At the PET-OMat-S (machine-learned potential) level, Y3Cu2Au in P4/mmm, tetragonal (remark: without LO-TO splitting) shows a highest zone-center phonon of 152 cm⁻¹.

At the SevenNet-l3i5 (machine-learned potential) level, Mn3Cu11 in C2/m, monoclinic (remark: without LO-TO splitting) shows a highest zone-center phonon of 262 cm⁻¹.

At the MACE-MPA-0 (machine-learned potential) level, Au2NiSn in P4/mmm, tetragonal (remark: without LO-TO splitting) shows a highest zone-center phonon of 173 cm⁻¹.

According to PET-OMAD-S (machine-learned potential), ScPTe in P4/nmm, tetragonal (remark: without LO-TO splitting) has a highest zone-center phonon of 315 cm⁻¹.